PBEsol on HSE06 geometries predicts that platinum replacing gallium (Pt_Ga) in IGZO (space group P2/m) (Ga and Zn ordered in rows, charge +2, spin 1/2, about C1 symmetry, nucleus: O with 1 Pt at 1.85 Å and 2 Zn at 2.10 to 2.13 Å, 1.85 Å from the atom with the most spin) has an isotropic hyperfine parameter a for ¹⁷O of -9.49 MHz, an anisotropic ¹⁷O hyperfine coupling constant b (A∥ = a + 2b) of -30.8 MHz, a ¹⁷O quadrupolar coupling constant C_Q of -10.8 MHz and a net spin within the atom's Voronoi cell of 0.182 electrons.